DFT results

1. N2/hydroxylated m-HfO2(-111), OH density 2.3 nm⁻² terminal and 2.3 nm⁻² bridging, non-dissociative adsorption, θ = 0.76 nm⁻²: r2SCAN+rVV10 deformation energy of the surface 0.02 eV, deformation energy of the adsorbate 0.00 eV, interaction energy of the deformed adsorbate and surface -0.41 eV, nonlocal dispersion term of the adsorption energy -0.14 eV, zero-point energy change on adsorption 0.04 eV, highest harmonic wavenumber of the adsorbate 2435 cm-1